{"compound": "Rh2InSi (rhodium indium silicide)", "space_group": "P4/mmm, No. 123", "system": "V_Rh× center, 32-atom cell", "method": "AM05", "near-Fermi-level density of states (DOS, window half-width ≈ 0.4 eV) [states/eV per atom]": 0.357}
{"compound": "PtCuAl", "space_group": "P-3m1", "system": "Pd substituting for Pt, 1 in 12", "method": "HSEsol", "near-Fermi-level density of states (DOS, window half-width ≈ 0.4 eV) [states/eV per atom]": 0.276}